C40 tantalum digermanide by DFT (r2SCAN) → interband ε2 at 0.5 eV 42, interband ε2 at 0.75 eV 35, interband ε2 at 1 eV 30, interband ε2 at 1.25 eV 23, interband ε2 at 1.5 eV 19, interband ε2 at 2 eV 30
CoGeSc (No. 129) by DFT (r2SCAN) → interband ε2 at 3 eV 12, interband ε2 at 5 eV 8.8
LaNiSn (No. 12) by DFT (r2SCAN) → interband ε2 at 0.5 eV 55, interband ε2 at 0.75 eV 36, interband ε2 at 1 eV 26, interband ε2 at 1.25 eV 20, interband ε2 at 1.5 eV 18, interband ε2 at 2 eV 15
WC-type ruthenium monoboride by DFT (r2SCAN) → interband ε2 at 3 eV 12, interband ε2 at 5 eV 11
BiCa (No. 194) by r²SCAN+rVV10 → interband ε2 at 3 eV 5.5, interband ε2 at 5 eV 8.0
Ca7Li2N2Tl (No. 65) by DFT (r2SCAN) → interband ε2 at 0.5 eV 25, interband ε2 at 0.75 eV 26, interband ε2 at 1 eV 12, interband ε2 at 1.25 eV 7.0, interband ε2 at 1.5 eV 3.4, interband ε2 at 2 eV 5.2
Si4Y3Zn2 (No. 12) by DFT (r2SCAN) → interband ε2 at 3 eV 12, interband ε2 at 5 eV 10
GeS2Y3 (No. 164) by DFT (r2SCAN) → interband ε2 at 3 eV 6.9, interband ε2 at 5 eV 5.8
half-Heusler AuPbY by DFT (r2SCAN) → interband ε2 at 3 eV 13, interband ε2 at 5 eV 6.9
Cu2Si (No. 8) by DFT (r2SCAN) → interband ε2 at 3 eV 13, interband ε2 at 5 eV 7.6
MgMnCu4 (F-43m) by DFT (r2SCAN) → interband ε2 at 3 eV 8.1, interband ε2 at 5 eV 5.0
La4BiSe3 (I4/mmm) by r²SCAN+rVV10 → interband ε2 at 0.5 eV 10, interband ε2 at 0.75 eV 3.4, interband ε2 at 1 eV 2.0, interband ε2 at 1.25 eV 1.6, interband ε2 at 1.5 eV 2.0, interband ε2 at 2 eV 3.8